Computed values

NbOF (P63mc) by HSE06 -> theoretical E_g^dir 1.91 eV
NaAlZr6N8 (P3m1) by PBEsol -> shear modulus 108 GPa, Young's modulus 272 GPa
Cu2VTe2 (R-3m) by HSE06+D3 -> largest local moment 2.51 μB, magnetization 0.00 T, FM stabilisation energy against the most favourable competing order -27 meV per magnetic atom
CuMgN (P63/mmc) by HSE06 -> theoretical band gap 1.0 eV
CsGaSi7Te12 (P1), temperature: 300 by r2SCAN -> phonon thermal conductivity κ_ph in the direction where it is highest, from the Boltzmann equation with r2SCAN at 300 K 0.15 W/(m·K), r2SCAN-BTE orientationally averaged lattice thermal conductivity at 300 K in the isotopically pure limit 0.14 W/(m·K), four-phonon (4ph) share of scattering among the phonons responsible for heat transport at 300 K from the Peierls–Boltzmann equation in r2SCAN 33.1 %, thermal-conductivity-weighted median phonon mean free path at 300 K from r2SCAN BTE calculations 1.2 nm, BTE-calculated LTC along the a axis at 300 K using r2SCAN 0.14 W/(m·K), r2SCAN lattice thermal conductivity κ_L in the b direction at 300 K from the phonon Boltzmann equation 0.15 W/(m·K)
ZnSb2 (P41212), temperature: 300 by Boltzmann equation in r2SCAN+rVV10 -> orientation-averaged phonon thermal conductivity at 300 K from r²SCAN Boltzmann transport calculations 6.29 W/(m·K), r2SCAN BTE phonon thermal conductivity κ_ph in the direction of poorest heat conduction at 300 K 5.07 W/(m·K), κ_ph anisotropy ratio (max/min, 300 K, r2SCAN-BTE) 1.36, mean ratio of phonon line width to phonon frequency at 300 K (DFT-BTE, r2SCAN) 0.86 %, off-diagonal fraction κ_OD/κ_L at 300 K (BTE, r2SCAN) 1.64 %
Al4B9 (R-3m) by r2SCAN -> incompressibility 195 GPa
Lu3HfN4 (Cmmm) by r2SCAN -> density 12.41 g/cm^3, E_compound − E_competing phases 0 meV/atom, cohesive energy of the solid 6.88 eV per atom, DOS at the Fermi level 0.13 per eV per atom
AcTaO4 (I41/a) by r2SCAN -> V/N 15 Å^3/atom
Ca2(O2)Cl2 (C2/m) by HSE06 -> theoretical band gap 5.6 eV
GaGeCN (P3m1), temperature: 300, mass of: N, mass: 11.0 by Boltzmann equation in r2SCAN, with N's mass set to 11 -> directionally averaged κ_L at 300 K from the r2SCAN phonon BTE with one element's mass altered 188.86 W/(m·K), largest eigenvalue of κ_lat (r2SCAN, phonon BTE, T = 300 K, one element's mass altered) 199.35 W/(m·K), smallest principal component of the lattice thermal conductivity tensor at 300 K from the Boltzmann transport equation with r²SCAN and a modified mass for one element 167.86 W/(m·K), lattice thermal conductivity anisotropy κ_max/κ_min at 300 K with one element's mass changed (BTE, r2SCAN) 1.19, isotopically pure average lattice thermal conductivity at 300 K (r2SCAN, BTE, one element's mass changed) 375.34 W/(m·K), average frequency-normalised phonon broadening at 300 K from Boltzmann transport in r2SCAN with a modified mass for one element 0.10 %
Y3NiRh2 (P-3m1) by r2SCAN -> resistivity–MFP product 11.7 10⁻¹⁶ Ω m², resistivity × electron MFP, best axis 11.6 10⁻¹⁶ Ω m², ρλ along the worst axis 11.8 10⁻¹⁶ Ω m², signed spin polarisation of the current (majority +, minority −) 0.00 %